DFT results

crystal	symmetry	system	functional	magnetic moment per atom [μ_B/atom]
cesium chromium telluride CsCrTe<sub>2</sub>	C2/m	-	HSE06 hybrid DFT	0.75
vanadium selenide VSe<sub>2</sub>	P6<sub>3</sub>/mmc	-	DFT-LDA	0.14
intermetallic RuFeIr<sub>3</sub>	-	slab model of the (001) surface, around 10 Å in thickness, indices relative to the ordered structure's axes, outermost Ir exchanged for Pt	vdW-DF-C09	0.35
intermetallic Fe<sub>2</sub>Pt<sub>2</sub>Cu<sub>5</sub>Ni	Pm	-	r2SCAN meta-GGA	0.64